Calculated properties

We ran ωB97X-D3(BJ) on the product complex of the gas-phase ligand exchange SiH2Br2 + AlH3 → SiH3Br + AlH2Br (singlet) and found that its Al–Br distance (bond formed in the reaction) is 2.29 Å and its Al–Br Mayer BO (bond made in the reaction) is 1.02.